Calculated properties

Within r²SCAN+rVV10, cesium barium gold antimonide (CsBaAu3Sb2) (R-3m, no. 166) is found to have a magnetization M of 0.00 μB/atom.
Within r2SCAN meta-GGA, magnesium rhenium oxide (Mg2ReO4) (Imm2, no. 44) is found to have a max. atomic moment of 0.83 Bohr magnetons, a saturation magnetisation μ_0M_s of 0.00 T and a FM stabilisation energy against the most favourable competing order of -99 meV per magnetic atom.